Task: estimate the r2SCAN meta-GGA result for TaV2CN2 [Cm].
Answer: calculated band gap Eg 0.00 eV